crystal; space group; system; method; remark; result
Hf at a Σ = 5 (001) twist boundary in fcc Cu; -; one solute atom per 0.64 nm²; r²SCAN; "not checked against measurements; may depend strongly on the coverage"; energy change on moving the solute from a substitutional site in bulk Cu to its most stable site on either fracture surface -0.16 eV
2H-tungsten disulfide; -; interstitial H neighboring Cl replacing S, 2H polytype, at the measured lattice, charge -1, Cs symmetry, atom: the defect's H, with 2 W and 1 Cl as neighbours; r²SCAN; -; "on-site IFC along the stiffest principal axis (rest of the lattice fixed) 6.71 eV/Å²; on-site force constant along the intermediate principal axis (all other atoms fixed) 6.63 eV/Å²; smallest eigenvalue of the on-site force-constant matrix with all other atoms held fixed 2.72 eV/Å²; H − D isotopic difference in harmonic zero-point vibrational energy (ZPVE) 64 meV"
amorphous HfO2 on amorphous SiO2; -; "Hf atom (bonded to 5 O at 1.93 to 2.36 Å; 4.0 Å from the defect's centre; 0.7 Å into the amorphous HfO2 from the interface) at an O vacancy with added H (charge +3; 0.9 Å into the amorphous HfO2 from the interface) in a stack"; PBEsol ΔSCF on HSE06 geometries; "atoms' shifts narrowly missed their lab check; one small model of the interface; includes a wider rearrangement of the stack; atoms move off their sites; the passivant doesn't stay bonded at the defect; the frozen core made Hf's shifts 21% too large in test molecules"; "ΔBE (Hf 4f, same atom, with defect minus without) 0.95 eV; Hf 4f core-level shift in the initial-state approximation, with respect to the same atom in the absence of the defect 0.94 eV; final-state relaxation contribution to the Hf 4f BE shift vs. the same atom with no defect 0.01 eV"
AlH2Cl* → AlHCl* + H* on Al/Ru-terminated RuAl(110); -; -; harmonic transition-state theory on rev-vdW-DF2; this method missed its lab check on barriers; "decadic logarithm of the forward rate coefficient in s⁻¹ at 200 °C 12.5; decadic logarithm of the forward rate coefficient in s⁻¹ at 300 °C 12.7; decadic logarithm of the forward rate coefficient in s⁻¹ at 400 °C 12.7; reactive sticking coefficient at 300 °C (log10) 0.0"
bare NiAl(110) surface; -; ordered monolayer of the thiol C7H8S (R-SH → RS* + ½ H2, R = benzyl), 3.46 molecules per nm², 2 per cell; rev-vdW-DF2; -; "mean molecule–substrate bond count 2 per molecule; average adsorbate–substrate bond length d(S–Ni) 2.27 Å; average adsorbate–substrate bond length d(S–Al) 2.35 Å"
amorphous HfO2/amorphous In3GaZn2O8 heterostructure; -; "O atom (bonded to 2 Hf at 2.00 to 2.06 Å and 1 Zn at 2.01 Å; 1.0 Å from the defect's centre; 0.9 Å into the amorphous HfO2 from the interface) at an O vacancy (charge +2; 0.1 Å into the amorphous HfO2 from the interface) in a stack"; HSE06 ΔSCF; "atoms' shifts narrowly missed their lab check; one small model of the interface; includes a wider rearrangement of the stack; atoms move off their sites"; ΔBE(O 1s) vs. the interior mean of defect-free amorphous HfO2 0.93 eV
ML WSe2; -; one impact of a neutral 35 eV Ar atom, incident along the normal, aimed at a point 0.1 Å from the middle of the widest gap between the top atoms, on a line that passes 1.81 Å from Se at the top and 1.94 Å from Se at the top, slab at 0 K; r2SCAN molecular dynamics; "not checked against measurements; one trajectory, not a mean"; number of substrate bonds left broken 0.00
a shorted capacitor of tetragonal (P4mm) PbTiO3 (001) on SrO-ended SrRuO3(001) and under Au(001); -; 17 cation planes thick, ending in TiO2, cubic perovskite SrRuO3 and fcc Au strained to fit the film, abrupt single-domain model, polarized away from the top interface; LDA on r2SCAN+rVV10 geometries; "the same calculation in HSE06 missed its lab check; the top electrode is strained by up to 5.7%; sensitive to the k-mesh; carriers spilled into the film in r2SCAN+rVV10, so barriers and fields reflect a pinned band edge, not the interface"; "Φn (P pointing away from the interface) 0.73 eV; φBn at the interface where P points from the film into the electrode -0.33 eV; p-type Schottky barrier with polarisation pointing away from the interface 0.83 eV; hole Schottky barrier height with polarization pointing toward the interface 1.89 eV"
cyclo[C(CHCHO)CHCHCHCH]* + * → cyclo[C(CHCH)CHCHCHCH]* + O* over Rh(100); -; -; r2SCAN+rVV10//rev-vdW-DF2; not checked against measurements; ΔrE for separately adsorbed species -0.09 eV
layered hexagonal (held flat) Al0.67Sc0.33N with C on 2.08% of the anion sites and O on 2.08% of the anion sites; -; stress-free, one quasi-random Al32Sc16CN46O cell; r2SCAN+rVV10; not checked against measurements; relative energy with respect to the wurtzite phase 80.7 meV per formula unit
Mo(NH)I*-to-Mo(HI)N* conversion on Mo/N-terminated beta-Mo2N(001); -; -; r2SCAN+rVV10//rev-vdW-DF2; "the same calculation in rev-vdW-DF2 missed its lab check; the program warned about an electronic state; a lower path, on which other bonds change too, may exist"; intrinsic activation energy of the surface step, from the adsorbed reactant 3.27 eV
amorphous gallium zinc oxide with an atomic Ga:Zn ratio of 1:1; -; "Zn atom (neighbours O at 1.95, 2.00 and 2.00 Å; H at 1.73 Å; nearest metal Ga at 2.93 Å; 1.73 Å from the defect) at an O vacancy holding one H (charge +1; as H on metal; the missing O was bonded to 1 Ga and 3 Zn; nearest metals Zn at 1.7 Å, Zn at 2.0 Å, Ga at 2.1 Å, Zn at 2.9 Å and Ga at 3.4 Å)"; LAK on r2SCAN geometries; "such values missed their lab check; a learned potential made the glass"; "⁶⁷Zn quadrupolar coupling constant C_Q 25.0 MHz; quadrupolar asymmetry 0.44"
TiN(111)/Hf0.5Zr0.5O2 (orthorhombic)/TiN(111) + 5.6 O/nm²; -; "La on Ti's site (0.3 Å outside the electrode's outer plane that the polarization points towards; nearest its centre are La at 0.0 Å, N at 2.4 Å and O at 2.4 Å) in a stack"; PBEsol on r2SCAN geometries; "atoms' shifts narrowly missed their lab check; one small model of the interface; the oxide has a head-to-head domain wall"; initial-state Ti 2p core-electron binding energy shift (ΔCEBE) induced by the defect on one atom lying 3.2 Å from its centre, the highest in value of 4 classes at that radius 0.20 eV
amorphous indium zinc oxide with an atomic In:Zn ratio of 2:1; -; "O atom (bonded to 3 In and 1 Zn; 3.30 Å from the defect) at an O vacancy holding one H (charge -1; as H on metal; the missing O was bonded to 3 In; nearest metals In at 1.8 Å, In at 2.1 Å, In at 2.7 Å, In at 3.5 Å and In at 3.6 Å)"; r²SCAN; "not checked against measurements; a learned potential made the glass; it may ionize in a larger cell; metals trap two of the electrons, and in HSE06 such forms are almost never as stable as charge +1; without the cell's charged background, about 0.2 eV higher per unit of positive charge; with the core hole its sign may differ"; "initial-state contribution to the O 1s binding energy shift from the average over O atoms in the defect-free film 0.50 eV; O 1s binding energy shift in the initial-state approximation, relative to the same atom without the defect 0.09 eV"
HfZrO4; Pc; Sc on Hf's site next to a vacancy of O, an ordered alloy, in its lowest form at each charge; DD-r2SCAN; "the supercell may bias an open shell's anisotropy; not checked against measurements"; "lowest principal value of the force dipole tensor at defect charge q = 0 (positive when it dilates the crystal) -3.6 eV; middle principal value of the elastic dipole tensor Pij at q = 0 (positive = expands the crystal) 0.1 eV; P1 in the 0 charge state (elastic dipole principal values ordered P1 ≥ P2 ≥ P3, positive for dilatation of the crystal) 1.9 eV"
H interstitial in amorphous In-W-O (In:W = 5:1); -; mean over samples; DD-PBE0; "a learned potential made the glass; the activation energy is too high, to judge by measurements on In-Ga-Zn oxides"; migration energy for long-range transport measured from the global-minimum site, charge state +1 1.40 eV